[DFT (r2SCAN)] Ba2Cu6P3 (P-62m), Ca substituting for Ba, 1 in 6: substitution energy = 0.60 eV
[r2SCAN+rVV10] Ti₈GaC₄ (C2/m), Ta_Ti defect (site 2 of 2), 1/16 substitution: substitution energy = 0.23 eV
[DFT (r2SCAN)] Co₂NiGa₃ (P4/mmm), Ir_Co defect, 1/8 substitution: substitution energy = -0.39 eV
[DFT (r2SCAN)] InGa3Al4N8 (P3m1), Zn substituting for Al (site 4 of 4), 1 in 12: substitution energy = 4.52 eV